First-principles data

added Zn atom in a-Y2O3, charge state 0, ground-state site in each structural model, averaged over models; DFT (r2SCAN) (remark: a learned potential made the glass); q_Bader(Zn) 0.12 e; net magnetic moment (spin) 0.0 Bohr magnetons
wurtzite (B4) ZnO with a bare (10-10) surface, surface Zn atom (bonded to 3 O, and to O of the adsorbate; level with the adsorbate-free surface's top heavy atom; Zn-O 1.93 to 2.07 Å, Zn-adsorbate O 1.94 Å) beside reacted HCOOH (split into CHO2 (on Zn) and H (on O)), coverage 0.75 × 10¹⁴ cm⁻²; r2SCAN on r2SCAN+rVV10 geometries (remark: other products may be lower); initial-state Bader charge of Zn (no core hole) 1.31 e; Bader charge on Zn in the core-hole state, including the charge of the hole 1.91 e
Re [P63/mmc], Zn migration by the vacancy mechanism, on Re's site, paired with a vacancy of Re; DFT (r2SCAN); QTAIM (Bader) net atomic charge of Zn at the saddle point 0.07 e; μ(Zn) at the transition state 0 Bohr magnetons; V_rel (saddle point) -4.5 Å³; shortest Zn-Re interatomic distance at the saddle point 2.57 Å
tantalum diboride [P6/mmm, No. 191], zinc-for-tantalum substitution; DFT (r2SCAN); Zn Bader charge 1.02 e; μ(Zn) 0 Bohr magnetons; trace of the relaxation volume tensor -0.4 Å³; d_min(Zn-B) 2.42 Å; d_min(Zn-Ta) 3.08 Å
bare zinc-blende ZnS(110), surface Zn atom (bonded to 3 S, and to S of the adsorbate; 0.2 Å below the adsorbate-free surface's top heavy atom) beside intact adsorbed EtSH, coverage 0.82 × 10¹⁴ cm⁻²; r2SCAN on r2SCAN+rVV10 geometries; initial-state Bader charge of Zn (no core hole) 0.93 e; Bader charge on Zn in the core-hole state, including the charge of the hole 1.41 e
added Zn atom in a-SnO2, charge state +2, ground-state site in each structural model, averaged over models; DFT (r2SCAN) (remark: a learned potential made the glass); q_Bader(Zn) 1.33 e; net magnetic moment (spin) 0.0 Bohr magnetons
sphalerite zinc selenide, selenium monovacancy adjacent to a hydrogen interstitial defect, in the q = +1 charge state; DFT (r2SCAN); avg. Bader charge (2 Zn sites, 4.4 Å from defect center) 0.80 e
RuTi [Pm-3m], Zn migration by the vacancy mechanism, on Ru's site, paired with a vacancy of Ru; DFT (r2SCAN); QTAIM (Bader) net atomic charge of Zn at the saddle point -0.71 e; μ(Zn) at the transition state 0 Bohr magnetons; V_rel (saddle point) 2.9 Å³; shortest Zn-Ti interatomic distance at the saddle point 2.65 Å; shortest Zn-Ru interatomic distance at the saddle point 2.98 Å